calcium tin oxide Ca₂Sn₃O₈ (space group #186) by hybrid DFT (HSE06) → lattice thermal conductivity in its best direction at 300 K by the Boltzmann equation in HSE06 8.77 W/(m K)
Sr2BiScO6 (space group P21/c) by hybrid DFT (HSE06) → lattice thermal conductivity in its best direction at 300 K by the Boltzmann equation in HSE06 3.90 W/(m K)
Ag₂BeGeO₄ (space group #82) by hybrid DFT (HSE06) → lattice thermal conductivity in its best direction at 300 K by the Boltzmann equation in HSE06 2.41 W/(m K)
YSbO₄ (space group #2), temperature: 300 by hybrid DFT (HSE06) → lattice thermal conductivity in its best direction at 300 K by the Boltzmann equation in HSE06 6.24 W/(m K), mean lattice thermal conductivity with one isotope of each element at 300 K by the Boltzmann equation in HSE06 5.49 W/(m K), share of the heat-carrying phonons' scattering that is by four-phonon collisions at 300 K by the Boltzmann equation in HSE06 6.6 %, free path beyond which half of the heat is carried at 300 K by the Boltzmann equation in HSE06 34.5 nm, lattice thermal conductivity along a at 300 K by the Boltzmann equation in HSE06 6.04 W/(m K), lattice thermal conductivity along b at 300 K by the Boltzmann equation in HSE06 5.87 W/(m K)
Li₄SrCa₂Si₂N₆ (space group #12) by hybrid DFT (HSE06) → lattice thermal conductivity in its best direction at 300 K by the Boltzmann equation in HSE06 4.42 W/(m K)
Cu2HgSnTe2Se2 (space group C2), temperature: 300 by hybrid DFT (HSE06) (remark: k-mesh untested) → lattice thermal conductivity in its best direction at 300 K by the Boltzmann equation in HSE06 2.32 W/(m K), mean lattice thermal conductivity with one isotope of each element at 300 K by the Boltzmann equation in HSE06 2.07 W/(m K), lattice thermal conductivity along a at 300 K by the Boltzmann equation in HSE06 1.98 W/(m K), lattice thermal conductivity along b at 300 K by the Boltzmann equation in HSE06 2.23 W/(m K), lattice thermal conductivity along c at 300 K by the Boltzmann equation in HSE06 2.24 W/(m K)
PbBAsO₅ (space group #144), temperature: 300 by hybrid DFT (HSE06) → lattice thermal conductivity in its best direction at 300 K by the Boltzmann equation in HSE06 2.22 W/(m K), mean lattice thermal conductivity with one isotope of each element at 300 K by the Boltzmann equation in HSE06 1.17 W/(m K), share of the heat-carrying phonons' scattering that is by four-phonon collisions at 300 K by the Boltzmann equation in HSE06 18.4 %, free path beyond which half of the heat is carried at 300 K by the Boltzmann equation in HSE06 1.9 nm, lattice thermal conductivity along a at 300 K by the Boltzmann equation in HSE06 0.61 W/(m K), lattice thermal conductivity along b at 300 K by the Boltzmann equation in HSE06 0.61 W/(m K)
2H-silver cobaltite, temperature: 300 by hybrid DFT (HSE06) → lattice thermal conductivity in its best direction at 300 K by the Boltzmann equation in HSE06 99.72 W/(m K), mean lattice thermal conductivity with one isotope of each element at 300 K by the Boltzmann equation in HSE06 83.40 W/(m K), share of the heat-carrying phonons' scattering that is by four-phonon collisions at 300 K by the Boltzmann equation in HSE06 9.0 %, free path beyond which half of the heat is carried at 300 K by the Boltzmann equation in HSE06 100.6 nm, lattice thermal conductivity along a at 300 K by the Boltzmann equation in HSE06 99.72 W/(m K), lattice thermal conductivity along b at 300 K by the Boltzmann equation in HSE06 99.72 W/(m K)
orthorhombic perovskite lanthanum scandium oxide, temperature: 300 by hybrid DFT (HSE06) → lattice thermal conductivity in its best direction at 300 K by the Boltzmann equation in HSE06 5.55 W/(m K), mean lattice thermal conductivity with one isotope of each element at 300 K by the Boltzmann equation in HSE06 5.16 W/(m K), share of the heat-carrying phonons' scattering that is by four-phonon collisions at 300 K by the Boltzmann equation in HSE06 8.6 %, free path beyond which half of the heat is carried at 300 K by the Boltzmann equation in HSE06 79.8 nm, lattice thermal conductivity along a at 300 K by the Boltzmann equation in HSE06 4.60 W/(m K), lattice thermal conductivity along b at 300 K by the Boltzmann equation in HSE06 5.31 W/(m K)
Ca4CdS5 (space group R3m) by hybrid DFT (HSE06) → lattice thermal conductivity in its best direction at 300 K by the Boltzmann equation in HSE06 7.87 W/(m K), rise in the lattice thermal conductivity in HSE06 at 300 K with one isotope of each element 1.3 %
manganese vanadium oxide MnV₂O₅ (space group #63), temperature: 300 by hybrid DFT (HSE06) (remark: without scattering by spins) → lattice thermal conductivity in its best direction at 300 K by the Boltzmann equation in HSE06 5.98 W/(m K), mean lattice thermal conductivity with one isotope of each element at 300 K by the Boltzmann equation in HSE06 4.88 W/(m K), lattice thermal conductivity along a at 300 K by the Boltzmann equation in HSE06 5.98 W/(m K), lattice thermal conductivity along b at 300 K by the Boltzmann equation in HSE06 3.45 W/(m K), lattice thermal conductivity along c at 300 K by the Boltzmann equation in HSE06 5.19 W/(m K)
SmZnPO (space group #166) by hybrid DFT (HSE06) → lattice thermal conductivity in its best direction at 300 K by the Boltzmann equation in HSE06 9.84 W/(m K)
scheelite-type sodium lanthanum double tungstate (space group #82) by hybrid DFT (HSE06) → lattice thermal conductivity in its best direction at 300 K by the Boltzmann equation in HSE06 1.69 W/(m K)
lithium manganese hydroxyphosphate (LiMn(PO₄)(OH)) (space group #2), temperature: 300 by hybrid DFT (HSE06) (remark: without scattering by spins) → lattice thermal conductivity in its best direction at 300 K by the Boltzmann equation in HSE06 6.37 W/(m K), mean lattice thermal conductivity with one isotope of each element at 300 K by the Boltzmann equation in HSE06 5.23 W/(m K), lattice thermal conductivity along a at 300 K by the Boltzmann equation in HSE06 5.20 W/(m K), lattice thermal conductivity along b at 300 K by the Boltzmann equation in HSE06 5.32 W/(m K), lattice thermal conductivity along c at 300 K by the Boltzmann equation in HSE06 4.57 W/(m K)
Ca2Mn3O8 (space group C2/m), temperature: 300 by hybrid DFT (HSE06) (remark: without scattering by spins) → lattice thermal conductivity in its best direction at 300 K by the Boltzmann equation in HSE06 20.51 W/(m K), mean lattice thermal conductivity with one isotope of each element at 300 K by the Boltzmann equation in HSE06 16.62 W/(m K), lattice thermal conductivity along a at 300 K by the Boltzmann equation in HSE06 12.35 W/(m K), lattice thermal conductivity along b at 300 K by the Boltzmann equation in HSE06 17.20 W/(m K), lattice thermal conductivity along c at 300 K by the Boltzmann equation in HSE06 20.44 W/(m K)
wurtz-stannite CZSiS, temperature: 300 by hybrid DFT (HSE06) → lattice thermal conductivity in its best direction at 300 K by the Boltzmann equation in HSE06 6.87 W/(m K), mean lattice thermal conductivity with one isotope of each element at 300 K by the Boltzmann equation in HSE06 6.25 W/(m K), share of the heat-carrying phonons' scattering that is by four-phonon collisions at 300 K by the Boltzmann equation in HSE06 13.5 %, free path beyond which half of the heat is carried at 300 K by the Boltzmann equation in HSE06 166.7 nm, lattice thermal conductivity along a at 300 K by the Boltzmann equation in HSE06 6.53 W/(m K), lattice thermal conductivity along b at 300 K by the Boltzmann equation in HSE06 5.24 W/(m K)